According to DFT-LDA, ZrO$_{2}$:(V,N) in the polar Pca2₁ phase, 3.12% cation-site V and 1.56% anion-site N (zero stress, single Zr$_{31}$VO$_{63}$N SQS, single domain, axis 1 ∥ long axis, axis 3 ∥ P (fluorite reference)) (remark: not checked against measurements) has a piezoelectric coefficient d$_{31}$ of -6.3 pm/V, a piezoelectric coefficient d$_{32}$ of -4.6 pm/V, a piezoelectric coefficient d$_{15}$ of -8.6 pm/V and a piezoelectric coefficient d$_{24}$ of 6.4 pm/V.
According to HSE06 hybrid DFT, Sc/V co-substituted Pca2₁ Hf$_{0.5}$Zr$_{0.5}$O$_{2}$ (Sc on 9.38% of cation sites, V on 9.38% of cation sites) (zero stress, single Hf$_{13}$Zr$_{13}$Sc$_{3}$V$_{3}$O$_{64}$ SQS, single domain, axis 1 ∥ long axis, axis 3 ∥ P (fluorite reference)) (remark: not checked against measurements; uncertain, as one strain is very soft) has a piezoelectric coefficient d$_{31}$ of -4.2 pm/V, a piezoelectric coefficient d$_{32}$ of -1.1 pm/V, a piezoelectric coefficient d$_{15}$ of -18.0 pm/V and a piezoelectric coefficient d$_{24}$ of -3.6 pm/V.
According to r2SCAN meta-GGA, ZrO$_{2}$:(V,N) in the polar Pca2₁ phase, 6.25% cation-site V and 3.12% anion-site N (zero stress, single Zr$_{30}$V$_{2}$O$_{62}$N$_{2}$ SQS, single domain, axis 1 ∥ long axis, axis 3 ∥ P (fluorite reference)) (remark: not checked against measurements) has a piezoelectric coefficient d$_{31}$ of -7.8 pm/V, a piezoelectric coefficient d$_{32}$ of -2.9 pm/V, a piezoelectric coefficient d$_{15}$ of -7.5 pm/V and a piezoelectric coefficient d$_{24}$ of 9.6 pm/V.